DFT results

According to mBEEF, Cd substituting for As in beta-As2Te3 [R-3m] (1 in 14) (remark: doubtful: it includes the strain energy of another functional's geometry) has a substitution energy of -0.44 eV.